Calculated properties

According to r2SCAN, Sc₃Rh₂Ag intermetallic (space group P4/mmm, no. 123) has an absorption of a small sphere in water (400 to 700 nm) of 24 μm²/μm³ and an absorption of a small sphere in water (700 to 1350 nm) of 6.8 μm²/μm³.
At the r2SCAN level, PdTeSe (space group P21/m) shows an absorption of a small sphere in water (400 to 700 nm) of 14 μm²/μm³ and an absorption of a small sphere in water (700 to 1350 nm) of 3.5 μm²/μm³.
At the r2SCAN level, VFePd₂ intermetallic (space group P4/mmm, no. 123) shows an absorption of a small sphere in water (400 to 700 nm) of 10 μm²/μm³ and an absorption of a small sphere in water (700 to 1350 nm) of 3.0 μm²/μm³.
According to r2SCAN, Ca₄HgCdPb₂ intermetallic (space group R3̄m, no. 166) has an absorption of a small sphere in water (400 to 700 nm) of 25 μm²/μm³ and an absorption of a small sphere in water (700 to 1350 nm) of 3.7 μm²/μm³.
According to r2SCAN, Sr₅Ga₆ intermetallic (space group Cmmm, no. 65) has an absorption of a small sphere in water (400 to 700 nm) of 21 μm²/μm³ and an absorption of a small sphere in water (700 to 1350 nm) of 7.0 μm²/μm³.
At the r2SCAN level, the thorium palladium silicide ThPd₂Si₂ (space group I4/mmm, no. 139) shows an absorption of a small sphere in water (400 to 700 nm) of 20 μm²/μm³ and an absorption of a small sphere in water (700 to 1350 nm) of 7.1 μm²/μm³.
According to r2SCAN, Nb6FeGa2 (space group P-62m) has an absorption of a small sphere in water (400 to 700 nm) of 11 μm²/μm³ and an absorption of a small sphere in water (700 to 1350 nm) of 3.9 μm²/μm³.
At the r2SCAN level, the barium iridium germanide BaIrGe₂ (space group Cmcm, no. 63) shows an absorption of a small sphere in water (400 to 700 nm) of 19 μm²/μm³ and an absorption of a small sphere in water (700 to 1350 nm) of 8.4 μm²/μm³.
According to r2SCAN, the yttrium zinc silicide Y₂Zn₃Si (space group Pmc2₁, no. 26) has an absorption of a small sphere in water (400 to 700 nm) of 18 μm²/μm³ and an absorption of a small sphere in water (700 to 1350 nm) of 5.4 μm²/μm³.
At the r2SCAN level, Pd₅Cu₄Au₄ intermetallic (space group I4/m, no. 87) shows an absorption of a small sphere in water (400 to 700 nm) of 20 μm²/μm³ and an absorption of a small sphere in water (700 to 1350 nm) of 4.5 μm²/μm³.
At the r2SCAN level, Sr₂Rh₂Ga intermetallic (space group Immm, no. 71) shows an absorption of a small sphere in water (400 to 700 nm) of 20 μm²/μm³ and an absorption of a small sphere in water (700 to 1350 nm) of 7.5 μm²/μm³.
According to r2SCAN, Ta₃V₃Rh₂ intermetallic (space group Pmm2, no. 25) has an absorption of a small sphere in water (400 to 700 nm) of 11 μm²/μm³ and an absorption of a small sphere in water (700 to 1350 nm) of 2.7 μm²/μm³.
According to r2SCAN+rVV10, Bi2In2Te5 (space group P-3m1) has an absorption of a small sphere in water (400 to 700 nm) of 10 μm²/μm³ and an absorption of a small sphere in water (700 to 1350 nm) of 3.4 μm²/μm³.
According to r2SCAN, the niobium chromium gallium carbide NbCr₃Ga₂C₂ (space group P3m1, no. 156) has an absorption of a small sphere in water (400 to 700 nm) of 12 μm²/μm³ and an absorption of a small sphere in water (700 to 1350 nm) of 4.7 μm²/μm³.
According to r2SCAN, the hafnium rhodium phosphide HfRh₅P (space group P4/mmm, no. 123) has an absorption of a small sphere in water (400 to 700 nm) of 11 μm²/μm³ and an absorption of a small sphere in water (700 to 1350 nm) of 5.2 μm²/μm³.
At the r2SCAN level, BaAu4Zn2 (space group I4/mmm) shows an absorption of a small sphere in water (400 to 700 nm) of 19 μm²/μm³ and an absorption of a small sphere in water (700 to 1350 nm) of 5.3 μm²/μm³.